First-principles data

HSE run on o-HfO₂ in #29, Si_Hf–Ti_Hf pair, charge -3, spin 3/2, about C1 symmetry, nucleus: O with 1 Si at 1.70 Å and 2 Hf at 2.09 to 2.23 Å, 3.18 Å from the atom with the most spin (remark: a state with opposed spins is lower; the ground state is unsure; the electron may be partly the host's own) finished: ¹⁷O Fermi contact term = -15.2 MHz, ¹⁷O dipolar hyperfine coupling T (A∥ = a_iso + 2T) = -2.13 MHz, atomic spin population (Voronoi partitioning) = 0.045 electrons, s-orbital spin population in the atom's PAW sphere = 0.005 electrons, PAW-sphere p spin population of the atom = 0.030 electrons
rev-vdW-DF2 run on RuF₅ on Al-precovered Ru(0001) (13.8 Al/nm²), A = 1.02 nm² (remark: this method missed its lab check on clean surfaces; an adsorbed state may be short-lived; it may split as it lands) finished: E_ad (negative = bound) = -6.79 eV, E_ads − E_ads(clean surface), positive if weaker = -2.36 eV
HSE run on H interstitial near the Si₃N₄–Si(111) interface, d = 4.1 Å into Si from interface 2, 2-fold Si coordination for q = +1, 1-fold for q = -1 (remark: one site in one model; this method missed its lab check) finished: vertical trap level E_T − E_V(Si) for charge +1 → 0 = 0.96 eV, structural relaxation energy after vertical charging, q = +1 to q = 0 = 0.10 eV, vertical trap level E_T − E_V(Si) for charge 0 → +1 = 0.75 eV, structural relaxation energy after vertical charging, q = 0 to q = +1 = 0.11 eV, ΔQ (+1/0) = 1.0 amu^½ Å
HSE06 ΔSCF on r2SCAN+rVV10 geometries run on unpassivated Si(111) surface in the 2×2 adatom–rest-atom structure, C atom (in C2H6Ga; bonded to 3 H and Ga; one of 2 alike) of reacted GaMe3 (split into C2H6Ga (on Si) and CH3 (on Si)), adsorbed at a surface density of 0.65 × 10¹⁴ per cm² (remark: its lab check passed, but had no case like this; the real surface's full reconstruction is left out; other products may be lower) finished: C 1s core-level binding energy (CLBE, from the surface's pre-adsorption vacuum level, aligned to one measured peak) = 288.69 eV
HSE06 on r2SCAN geometries run on amorphous In-Ga-Zn oxide (In:Ga:Zn = 2:3:1), Ga atom (bonded to 4 O at 1.83 to 1.93 Å) (the higher in coupling of 2 such), defect-free, quenched sample 4 (remark: such values missed their lab check; a learned potential made the glass) finished: ⁷¹Ga quadrupole coupling C_Q (eQV_zz/h) = 17.9 MHz
rev-vdW-DF2 run on bare θ-TaN(0001), ending in Ta, ordered monolayer of the carboxylic acid C7H6O2 (R-COOH → RCOO* + ½ H2, R = phenyl), 3.84 molecules per nm², 2 per cell (remark: this kind of calculation missed its lab check; a carboxylate has bent over, and binds through its carbon too; a ring has leant over, and binds through its carbons) finished: film thickness from the topmost atom of the uncoated substrate to the topmost atom of the monolayer, ignoring hydrogen = 5.3 Å
PBEsol on r2SCAN geometries run on interstitially incorporated Ni in amorphous TiSi₂O₆, charge: 0, configurational average over supercells (remark: not checked against measurements; a learned potential made the glass; an electronic state is unsure) finished: barrier to diffuse 10 Å from its lowest-energy site = 1.50 eV
ωB97M-V/SMD//B3LYP-D4 run on the aqueous oxidation of the Si-H bond of SiH2(NH2)-H (a cluster model of hydrogen-rich nitride or polysilazane) by peracetic acid, 3 further explicit waters, etchant at 1 mol/L, multistep oxidation (remark: this method missed its lab check; probably overstates the barrier, as another protonated group would leave first) finished: gas-phase electronic contribution to the activation free energy at 25 °C = 21.2 kJ mol⁻¹, continuum solvation contribution to the Gibbs energy of activation at 25 °C = 44.2 kJ mol⁻¹, ZPE part of the Gibbs barrier (25 °C) = -3.8 kJ mol⁻¹, thermal enthalpy component of the free energy barrier at 25 °C = -3.8 kJ mol⁻¹, activation entropy term −TΔS‡ at 25 °C = 9.9 kJ mol⁻¹